Calculated properties

According to HSE06+SOC, holes in Ti2FePtSb2 (I-42d) has a Seebeck coefficient at 600 K (doping 1e+18 per cm³) of 765 μV/K, a Seebeck coefficient at 600 K (doping 1e+19 per cm³) of 567 μV/K, a Seebeck coefficient at 600 K (doping 1e+20 per cm³) of 373 μV/K and a Seebeck coefficient at 600 K (doping 1e+21 per cm³) of 196 μV/K.
According to HSE06+SOC, hole transport in Zn2BaSb2 (Pnma) has a Seebeck coefficient at 600 K (doping 1e+18 per cm³) of -48 μV/K, a Seebeck coefficient at 600 K (doping 1e+19 per cm³) of 14 μV/K and a Seebeck coefficient at 600 K (doping 1e+20 per cm³) of 110 μV/K.
According to HSE06+SOC, hole transport in HfAl2O5 (Cmcm) has a Seebeck coefficient at 600 K (doping 1e+18 per cm³) of 706 μV/K, a Seebeck coefficient at 600 K (doping 1e+19 per cm³) of 508 μV/K, a Seebeck coefficient at 600 K (doping 1e+20 per cm³) of 318 μV/K and a Seebeck coefficient at 600 K (doping 1e+21 per cm³) of 159 μV/K.
At the HSE06+SOC level, electron transport in LiSi2N3 (Cmc2_1) shows a Seebeck coefficient at 600 K (doping 1e+18 per cm³) of -671 μV/K, a Seebeck coefficient at 600 K (doping 1e+19 per cm³) of -475 μV/K, a Seebeck coefficient at 600 K (doping 1e+20 per cm³) of -296 μV/K and a Seebeck coefficient at 600 K (doping 1e+21 per cm³) of -158 μV/K.